First-principles data

monoclinic HfO2 (P21/c), Sn on Hf's site next to W on Hf's site, charge -2, spin 1, about C1 symmetry, nucleus: W with 7 O at 1.97 to 2.21 Å, part of the defect and with the most spin | hybrid DFT (HSE06) (remark: transition-metal guests' couplings missed their lab check; much of the isotropic part may be the PAW potential's error; the PAW potential made test molecules' isotropic parts too large; the orbital term is left out, and may be large; the isotropic part lacks core polarization; in a test radical the isotropic part was over 25% off the all-electron value) | tungsten-183 isotropic HFCC: -179 MHz
zinc-blende GaAs (F-43m), W on Ga's site, charge +1, spin 1, about Td symmetry, nucleus: W with 4 As at 2.46 Å, part of the defect and with the most spin | hybrid DFT (HSE06) (remark: transition-metal guests' couplings missed their lab check; much of the isotropic part may be the PAW potential's error; the PAW potential made test molecules' isotropic parts too large; the orbital term is left out, and may be large; the isotropic part lacks core polarization; in a test radical the isotropic part was over 25% off the all-electron value) | tungsten-183 isotropic HFCC: -50.2 MHz
hafnium zirconate (Pc), Al_Zr-W_Hf, polar orthorhombic phase, Hf and Zr in alternate (001) planes, charge +2, spin 1/2, about C1 symmetry, nucleus: W with 7 O at 1.83 to 2.20 Å, part of the defect, 3.27 Å from the atom with the most spin | hybrid DFT (HSE06) (remark: transition-metal guests' couplings missed their lab check; the PAW potential made test molecules' isotropic parts too large; the isotropic part lacks core polarization; in a test radical the isotropic part was over 25% off the all-electron value) | tungsten-183 isotropic HFCC: -1.69 MHz
indium gallium zinc oxide (P2/m), W_In-Va_Zn, Ga and Zn ordered in rows, charge 0, spin 1/2, on the In site with 6 O at a mean 2.19 Å, about C1 symmetry, nucleus: W with 7 O at 1.87 to 2.60 Å, part of the defect and with the most spin | PBEsol on HSE06 geometries (remark: transition-metal guests' couplings missed their lab check; sensitive to the k-mesh; much of the isotropic part may be the PAW potential's error; the PAW potential made test molecules' isotropic parts too large; the orbital term is left out, and may be large; the isotropic part lacks core polarization) | tungsten-183 isotropic HFCC: -86.8 MHz